formula  space group  system  method  computed E_gap [eV]
Cu3 O12 W4 Y1  Im-3  cell parameters taken from YCr4Cu3O12  rMS-RPBEl  0.00